First-principles data

free-standing 2H-MoS₂ monolayer with an adsorbed In atom was studied in rev-vdW-DF2 (remark: depends on the cell's size; a carrier spreads over the cell; such values missed their lab check), where its (+1/0) defect level above the top of the valence band equals 1.33 eV, its (+1/0) defect level below the bottom of the conduction band equals 0.40 eV and its charge-state transition energy E(+1/0) on the absolute vacuum scale equals -4.83 eV.
Within r2SCAN with HSE06 band edges, a Hf_Ga center in ordered Ga₀.₁₂₅Al₀.₈₇₅N [No. 8] (an ordered alloy, in the growth that favours it most, with chemical potentials relative to the elements of -2.63 eV for Hf and 0 eV for Ga) (remark: not checked against measurements) is found to have a defect formation energy at the valence band maximum (q = +1) of -1.46 eV, a defect formation energy at the valence band maximum (q = -1) of 8.87 eV, a defect formation energy at the valence band maximum (q = -2) of 14.56 eV and a ΔH_f (E_F = E_VBM + E_g/2) of 1.16 eV.
Within r2SCAN+rVV10, Sc-doped wurtzite GaN with Sc on 25% of cation sites (stress-free, one quasi-random Ga36Sc12N48 cell) (remark: not checked against measurements) is found to have a k_t² of 7.2 %.
Rh₅Ga₂As [No. 55] (r2SCAN structure, axes c < a < b) was studied in LAK + Boltzmann transport with a constant mean free path (remark: not checked against measurements), where its transverse orbital magnetoresistance ratio averaged over three axes for field times mean free path of 100 T nm equals 2.4 %, its transverse orbital magnetoresistance ratio averaged over three axes for field times mean free path of 1000 T nm equals 56 %, its longitudinal orbital magnetoresistance Δρ/ρ at Bℓ = 100 T nm, averaged over three axes equals 1.2 % and its longitudinal orbital magnetoresistance Δρ/ρ at Bℓ = 1000 T nm, averaged over three axes equals 23 %.
In2O3 (Ia-3) with Ge on 6.25% of the In sites (1.9×10²¹ cm⁻³) (periodic array of neutral dopants, site beside 6 O, at the undoped r2SCAN lattice, site symmetry -3, no spin-orbit coupling) was studied in LAK on r2SCAN geometries (remark: not checked against measurements; another form is close in energy, and other methods may prefer it), where its free electrons per dopant equals 1.
Within r2SCAN+rVV10, 2L α-In₂Se₃ (AbBcA/BaCcB, tetrahedral sides outward) (under a vertical pressure of 0.5 GPa, sites lettered from the bottom, anions in capitals) (remark: not checked against measurements; a layer's own planes slip at some shifts, so it may keep its form only by symmetry) is found to have a vertical distance between the nearest atomic planes of adjacent layers of 2.976 angstrom, an electrostatic potential of the top vacuum region relative to the bottom one of 22.4 mV, an interlayer C-mode frequency (rigid-layer approximation) of 13.8 1/cm, a wavenumber of the rigid-layer breathing mode of 24.2 1/cm, an electrostatic potential offset Δφ of the upper layer relative to the lower (averaged over atomic positions) of 21.9 mV and an areal density of electrons transferred from the bottom to the top layer of -0.84 ×10¹² cm⁻².
the gas-phase dissociative ionization e⁻ + PH2(iPr) → PH2 + iPr⁺ + 2 e⁻ was studied in ωB97M-V//ωB97X-D3(BJ) (remark: not checked against measurements), where its thermodynamic threshold (T = 0 K) equals 10.08 eV.
Within RPBE on r2SCAN geometries, the recoil ejection of GeH from the surface of Si0.5Ge0.5(100)-(2×1), with one H on each dimer atom (kick along the outward normal to the group GeH as a whole, which has 2 Ge-Ge and 1 Ge-Si bonds to the surface and whose Ge lies 1.45 Å below the highest atom, 1.22 nm² cell at 0 K) (remark: not checked against measurements) is found to have an energy to remove a neutral GeH fragment to infinity without any relaxation of 5.15 eV.
I on As's site in zinc-blende AlAs [F-43m] was studied in HSE06 (remark: a charge may not be stable), where its full width at half maximum of the emission band at 300 K for hole capture at charge +1 equals 0.41 eV.
The reaction NH3(g) → N(surface) + 3/2 H2(g) on N adsorbed on clean Al(110), coverage 17.8 nm⁻² (0.90 nm² cell) was studied in r2SCAN+rVV10 (remark: this method missed its lab check; a rebuilt layer, which a real surface needn't reach), where its mean reaction energy between zero coverage and this coverage equals -1.43 eV.
An O atom (bonded to 1 In, 1 Ga and 1 Zn at 1.79 to 2.07 Å) in amorphous In-Ga-Zn oxide (In:Ga:Zn = 5:1:6) (defect-free, quenched sample 3) was studied in r2SCAN with semicore states (remark: such values missed their lab check; a learned potential made the glass), where its ¹⁷O QCC (C_Q) equals 5.77 MHz.
A Ga atom (bonded to 4 O; 3.28 Å from the defect) at an O vacancy holding one H (charge +1; as H on metal; the missing O was bonded to 3 Ga; nearest metals Ga at 1.8 Å, Ga at 1.8 Å, Ga at 2.6 Å, Ga at 3.1 Å and Ga at 3.4 Å) in amorphous Ga₂O₃ (a-Ga₂O₃) was studied in LAK on r2SCAN geometries (remark: such values missed their lab check; a learned potential made the glass), where its gallium-71 quadrupolar coupling C_Q equals 22.5 MHz.
Within a collision-limit estimate on r2SCAN-D4//PBE0-D3(BJ), the gas-phase reaction Ru(triaz)3 → Ru(triaz)2 + triaz (triaz: 1,3-diisopropyltriazenido) (remark: not checked against measurements) is found to have an upper-bound log10 k(p→∞) at 200 °C, with k in s⁻¹ of -10.5, an upper-bound log10 k(p→∞) at 300 °C, with k in s⁻¹ of -4.7 and an upper-bound log10 k(p→∞) at 400 °C, with k in s⁻¹ of -0.6.
C on Si's site next to interstitial Cu in alpha-quartz SiO2 [P3221] (charge +2, spin 1/2, about C1 symmetry) was studied in DD-PBE0 on HSE06 geometries, where its summed spin population Σρ(C) equals 0.00 electrons, its summed spin population Σρ(Cu) equals 0.83 electrons, its summed spin population Σρ(O) equals 0.17 electrons and its summed spin population Σρ(Si) equals 0.00 electrons.
Within r²SCAN, an H that isn't a hydroxyl's at an O vacancy holding one H (charge 0; with one electron trapped on metals) in a-InGaZnO₄ (low density, 5.53 g/cc) (remark: not checked against measurements; a learned potential made the glass; such forms are almost never the stable ones; some sites may ionize in a larger cell) is found to have a mean value of the isotropic ¹H hyperfine parameter over 16 sites of 54 MHz, a ¹H isotropic hyperfine coupling a_iso (lowest of 16 sites) of 5 MHz, a ¹H isotropic hyperfine parameter (upper end of the range over 16 sites) of 205 MHz, a variability (1 SD) of the Fermi contact term of the ¹H hyperfine interaction across 16 sites of 50 MHz, an isotropic ¹H hyperfine coupling (mean over the 3 sites where it's bonded to 1 Ga) of 17 MHz and an isotropic ¹H hyperfine coupling (mean over the 5 sites where it's bonded to 1 In and 1 Ga) of 36 MHz.
The N_C–N_C pair in C [No. 227] (in its lowest form at each charge) was studied in HSE06, where its hydrostatic strain-induced shift in formation energy for charge state q = 0 at ΔV/V = -1.5% equals 58 meV, its hydrostatic strain-induced shift in formation energy for charge state q = 0 at ΔV/V = +1.5% equals -58 meV, its strain-induced change in formation energy of the defect in charge state 0, most favourable orientation, (001) biaxial strain of -2% equals 113 meV, its strain-induced change in formation energy of the defect in charge state 0, most favourable orientation, (001) biaxial strain of +2% equals -158 meV, its strain-induced shift in formation energy for the lowest-energy defect orientation, uniaxial stress along [110], -1% strain, q = 0 equals -92 meV and its strain-induced shift in formation energy for the lowest-energy defect orientation, uniaxial stress along [110], +1% strain, q = 0 equals -162 meV.
gaseous Ti(SiH3)4 (name: tetrakis(silyl)titanium) was studied in ωB97M-V//ωB97X-D3(BJ) (remark: not checked against measurements), where its VIE equals 8.80 eV, its vertical EA equals 2.78 eV, its electron affinity E(optimized neutral) − E(optimized anion) equals 3.17 eV and its anion VDE equals 3.44 eV.
Within detailed balance with unit sticking on optB88-vdW//rev-vdW-DF2, TiCpCl3 adsorbed on Si-terminated C49-TiSi2(021) (axes a < c < b) (remark: the same calculation in rev-vdW-DF2 missed its lab check on binding energies) is found to have a log10(k_des/s⁻¹) at 200 °C of 12.1, a log10(k_des/s⁻¹) at 300 °C of 12.9 and a log10(k_des/s⁻¹) at 400 °C of 13.5.
The initial uptake of isopropoxodimethylaluminium after the inhibitor butanethiol (100 Pa; a layer with a one-molecule gap in each cell wherever it stays) on bare Cu(111) vs. a-SiO₂ (4.1 OH/nm²) (precursor at 10 Pa) was studied in transition-state theory on r2SCAN+rVV10 (no better than guessing on published processes) (remark: this method missed its lab check on sticking probabilities; first steps on ideal surfaces, not a film's selectivity; one patch of a glass that a learned potential made; the limits are for a further step that takes 1 s or no time; the reference surface relaxed to a lower form; the slab has a lower form; this approach missed its lab check on selectivity; uptake on Cu(111) is rough; uptake on SiO2 may be too high), where its lower limit of log10 of the uptake-rate ratio Cu(111)/SiO₂ at 150 °C equals -11.5, its lower limit of log10 of the uptake-rate ratio Cu(111)/SiO₂ at 250 °C equals -10.4, its upper limit of log10 of the uptake rate on Cu(111) over that on SiO₂ at 150 °C equals -7.6 and its upper limit of log10 of the uptake rate on Cu(111) over that on SiO₂ at 250 °C equals -7.3.
the reactant complex of the gas-phase ligand exchange HfCl4 + SiH(CH3)3 → HfHCl3 + SiCl(CH3)3 (singlet) was studied in PBE0-D3(BJ)//ωB97X-D3(BJ) (remark: not checked against measurements), where its enthalpy relative to the separated reactants at 298 K equals -33.6 kJ mol⁻¹.
Within DD-PBE0 on HSE06 geometries, a F_O center in hafnon (HfSiO₄) (charge 0, spin 1/2, about Cs symmetry, nucleus: O with 1 Si at 1.62 Å and 2 Hf at 2.10 to 2.30 Å, 1.62 Å from the atom with the most spin, mean of 2 alike) (remark: this charge is never the stable one; the sign means little, as η is near 1) is found to have a nuclear quadrupole coupling constant of ¹⁷O of 2.94 MHz.
Hf₀.₅Zr₀.₅O₂ + 3.12 at.% Ca (cation basis), orthorhombic Pbca, antipolar, with 1.56% of O sites empty to balance the dopant charge (clamped to the polar phase's (111) plane at 0% biaxial strain, in its own lowest orientation, one quasi-random Zr16Hf15CaO63 cell) was studied in LDA (remark: not checked against measurements), where its film energy relative to the polar orthorhombic phase (Pca2_1) film equals -12.6 meV per formula unit.
Within a collision-limit estimate on ωB97M-V//PBE0-D3(BJ), the gas-phase reaction TiF(NMe2)3 → TiF(NMe2)2 + NMe2 (remark: not checked against measurements; unsure, as CCSD(T) disagrees) is found to have an upper-bound log10 k(p→∞) at 200 °C, with k in s⁻¹ of -13.9, an upper-bound log10 k(p→∞) at 300 °C, with k in s⁻¹ of -8.0 and an upper-bound log10 k(p→∞) at 400 °C, with k in s⁻¹ of -3.8.
Within r²SCAN, one impact of a neutral 25 eV Ar atom on bare Cu(111) (incident along the normal, on a line that passes 1.39 Å from Cu at the top and 1.43 Å from Cu at the top, slab at 0 K, at the moment of the greatest force on the projectile) (remark: not checked against measurements; one trajectory, not a mean) is found to have a potential energy U, with U = 0 for the slab at rest and the projectile infinitely far away of 13.23 eV.
cyclo[CCHCHCHCH] adsorbed on Al-terminated γ-TiAl(110) was studied in rev-vdW-DF2, where its q_Bader(ads) equals -2.43 e, its adsorption-induced work function shift Δφ for a surface area of 1.37 nm² per adsorbate equals -0.24 eV and its highest harmonic vibrational frequency of the adsorbate equals 3111 1/cm.
Within rev-vdW-DF2//r2SCAN+rVV10, the reaction C6H5S* + H2 → PhSH + H* at a full inhibitor layer of benzenethiol (bound by PhSH + OH* → C6H5S* + H2O; 2.7 per nm²) on amorphous Al₂O₃ with 7.2 OH/nm² (1.11 nm² cell) (remark: r2SCAN+rVV10 missed its lab check on layers' densities and losses; a higher saddle may lie on the way; includes a surface proton's move; one patch of a glass that a learned potential made; other bonds change too; the reference surface relaxed to a lower form; the slab has a lower form) is found to have an activation barrier from the adsorbed state of 1.36 eV.
the lithium–nitrogen neutral-atom pair in isolation (lowest electronic state found, spin-unrestricted) was studied in scalar-relativistic LDA (remark: unlike r2SCAN's), where its twice the total spin projection (2S_z) at 1.1 Å equals 0.00.
Within RPBE//rev-vdW-DF2, the reaction cyclo[CH(SiCl2)CHCHCHCH]* → (Cp)* + SiCl2* on Ni/Si-terminated NiSi(111) (remark: not checked against measurements) is found to have an energy of reaction with all species adsorbed separately of -0.50 eV.
the aqueous cleavage of the Si-C bond of Si(OH)3-CH=CH2 (a cluster model of a low-k film, as made or after a plasma) by water (3 further explicit waters, in pure water, direct path with no adduct) was studied in r2SCAN-D4/SMD//B3LYP-D4 (remark: this method missed its lab check; a lower path may exist), where its ΔG‡(25 °C, largest rise from reactants or any earlier minimum) equals 141.1 kJ mol⁻¹ and its log10 of the per-bond transition state theory rate in s⁻¹ at 25 °C in pure H2O equals -11.9.
Within r2SCAN+rVV10//rev-vdW-DF2, the reaction Ru(C2H4)Cl3* → RuCl3* + C2H4* on Al-terminated RuAl(100) (remark: this method puts whole depositions too far uphill; the program warned about an electronic state; a bond is so stretched that an adsorbate may be little more than its pieces) is found to have an energy of reaction with all species adsorbed separately of 1.26 eV.
Within ωB97M-V//ωB97X-D3(BJ), the gas-phase protolysis MoOF4 + HN(CH3)2 → MoO(N(CH3)2)F3 + HF (remark: this method missed its lab check on activation energies) is found to have an enthalpy of the singlet transition state relative to the separated reactants at 298 K of 21.2 kJ mol⁻¹.
ZrCl₄/Pt(111), clean surface (coverage 0.94 per nm², intact) was studied in vdW-DF2 (remark: the same calculation in r2SCAN+rVV10 missed its lab check), where its adsorption energy (negative if bound) equals -0.90 eV.